DFT results

Q: What does PBE+U give for orthorhombic PtGd2Dy in Pnma, orthorhombic?
A: The formation energy from the elements is -0.66 eV per atom.

Task: estimate the HSE06@PBE result for tetragonal Sn2HfBa3O9 in P4/mmm, tetragonal (+1% uniaxial strain along [110], other dimensions held).
Answer: computed minimum vertical band gap 3.403 eV

Task: estimate the DFT-r2SCAN result for trigonal WNbSSe3 in P3m1, trigonal.
Answer: electronic density of states near the Fermi level (within about 0.2 eV) 0.433 states/eV per atom

Q: What does DFT-PBE give for a sheet of NbSSe (+1.5% biaxial strain in its plane)?
A: The electronic density of states near the Fermi level (within about 0.2 eV) is 0.973 states/eV per atom, the total energy per atom referenced to zero strain is 5.488 meV atom⁻¹ and the mean in-plane stress (σxx + σyy)/2 (negative in compression) is 1.867 N/m.